DFT results

missing O atom with N added, near the boundary of amorphous Al2O3 on amorphous InGa3Zn2O8, 0.4 Å into the a-Al2O3 from interface 2 / DFT-HSE06 (remark: one site in one model; includes a wider rearrangement of the stack; a lower structure may be missing; the defect moves or rebonds away from this site; an unsure charge correction; not checked against measurements) / binding energy with respect to atomic N (positive = exothermic binding) at E_F = E_V of amorphous InGa3Zn2O8 8.79 eV
clean β-Si3N4(0001) surface, F atom (in C4F5; bonded to C; F-C 1.29 Å; one of 3 alike) of reacted octafluorocyclobutane (split into C4F5 (on N and Si) and 3 × F (on Si)), adsorbate coverage of 0.67 per nm² / HSE06 ΔSCF on r2SCAN+rVV10 geometries (remark: its lab check passed, but had no case like this; the surface is metastable, as it has a lower form; other products may be lower) / F 1s binding energy (referenced to the vacuum level of the adsorbate-free surface, calibrated to one measured line) 694.09 eV
reaction Ta(NH3)Cp(CO)3* → Ta(NH3)Cp(CO)2* + CO* on N-terminated ε-TaN(10-11) / RPBE//rev-vdW-DF2 (remark: the barrier may be too low, as DFT didn't follow the whole path) / activation barrier relative to the adsorbed reactant 0.43 eV
pristine NiAl(110), C atom (in a molecule with no bond to the surface; bonded to 3 H and C) of intact adsorbed Pt(MeCp)Me3, adsorbate coverage of 1.08 per nm² / RPBE ΔSCF on r2SCAN+rVV10 geometries (remark: not checked against measurements) / core-level C 1s binding-energy shift (relative to C bonded to 3 H and C in gaseous Pt(MeCp)Me3, after adding the adsorbate-free surface's work function) -1.22 eV